{"compound": "Sr3Ga10GeO20", "space_group": "C2/m", "method": "DFT-r2SCAN", "hole effective mass along the b axis [m₀]": 1.6, "hole effective mass mh* at 35° to the [101] axis [m₀]": 22, "hole effective mass mh* at 21° to the [10−1] axis [m₀]": 39}